amorphous InGaZnO₄ cooled from the melt at 270 K/ps, O atom (bonded to 2 In and 1 Ga; 3.69 Å from the defect) at an O vacancy holding two H (charge +2; as one H on metal and a hydroxyl; the missing O was bonded to 2 In and 1 Ga; nearest metals Ga at 1.8 Å, In at 2.4 Å, Zn at 2.9 Å, In at 3.0 Å and In at 3.7 Å) / LAK on r2SCAN geometries (remark: such values missed their lab check; a learned potential made the glass) / oxygen-17 quadrupolar coupling C_Q 5.17 MHz
amorphous SiO₂ with 4.1 OH per 100 Å² of surface, reaction O-H* + RuCp2 → O-Ru(C5H5)* + CpH (RuCp2 = bis(cyclopentadienyl)ruthenium) at a full inhibitor layer of bis(dimethylamino)dimethylsilane (bound by SiMe2(NMe2)2 + H* → SiC4H12N* + C2H7N; 2.1 per nm²), surface cell area 1.45 nm² / rev-vdW-DF2//r2SCAN+rVV10 (remark: not checked against measurements; one patch of a glass that a learned potential made; the slab has a lower form) / adsorbed-product state energy with respect to the isolated reactants 1.21 eV